DFT results

DFT-r2SCAN gives the (001) surface of Mo in Im-3m (9.5 Å film) a DOS near EF (about ±0.2 eV) of 0.907 states/eV per atom.

DFT-r2SCAN gives the (001) surface of cobalt tungsten phosphide CoWP in Pnma, No. 62 (10.0 Å thick film) a DOS near EF (about ±0.2 eV) of 0.572 states/eV per atom.

rVV10 gives a sheet of YVS6 in Pm (2 layers) a DOS near EF (about ±0.2 eV) of 0.312 states/eV per atom.

DFT (LDA) predicts that the (10-10) surface of δ′-NbN in P6_3/mmc, No. 194 (10.3 Å thick film) has a DOS near EF (about ±0.2 eV) of 0.541 states/eV per atom.

optB86b-vdW predicts that a (11-20) film of Ti (ca. 7 Å thick) (remark: doubtful) has a DOS near EF (about ±0.2 eV) of 1.095 states/eV per atom.

LDA (VWN) gives B1 AlAs a DOS near EF (about ±0.2 eV) of 0.406 states/eV per atom and a mean Fermi velocity ⟨vF⟩ of 7.399 10⁵ m/s.

DFT-PBE gives the (10-10) surface of intermetallic Li2MgAg4Zn in R-3m, No. 166 (5.3 Å thick film) (remark: doubtful) a DOS near EF (about ±0.2 eV) of 0.423 states/eV per atom.

DFT-r2SCAN gives the (111) surface of L12 Co3Ta in Pm-3m, No. 221 (4.1 Å thick film) a DOS near EF (about ±0.2 eV) of 1.613 states/eV per atom.

DFT-r2SCAN predicts that the (010) surface of Zr2NbMoC4 in C2/m (6.4 Å film) has a DOS near EF (about ±0.2 eV) of 0.388 states/eV per atom.

DFT (LDA) predicts that the (110) surface of rhenium aluminum boride Re2AlB2 in Cmmm, No. 65 (8.8 Å thick film) has a DOS near EF (about ±0.2 eV) of 0.579 states/eV per atom.

DFT-r2SCAN gives a (110) film of PdNi3 (about 8 Å thick ({111} on the underlying cubic axes)) a DOS near EF (about ±0.2 eV) of 1.087 states/eV per atom, a spin polarisation near the Fermi level of -74.86 % and a maximum spin magnetic moment on a single atom of 0.940 μ_B.

WC predicts that the (11-20) surface of SrGa2H2 in P-3m1 (8.9 Å film) (remark: doubtful) has a DOS near EF (about ±0.2 eV) of 0.206 states/eV per atom.

DFT-r2SCAN predicts that the (100) surface of D022 NbPd3 in I4/mmm (7.9 Å film) has a DOS near EF (about ±0.2 eV) of 0.876 states/eV per atom.

DFT-PBE predicts that the (110) surface of fcc Pt (6.9 Å thick film) has a DOS near EF (about ±0.2 eV) of 1.841 states/eV per atom.

DFT-PBEsol predicts that the (001) surface of C54 TiSi2 in Fddd, No. 70 (10.6 Å thick film) has a DOS near EF (about ±0.2 eV) of 0.586 states/eV per atom.

DFT (LDA) predicts that the (11-20) surface of intermetallic MnBi in P6_3/mmc, No. 194 (8.4 Å thick film) has a DOS near EF (about ±0.2 eV) of 0.729 states/eV per atom, a spin polarisation near the Fermi level of -2.81 % and a maximum spin magnetic moment on a single atom of 3.489 μ_B.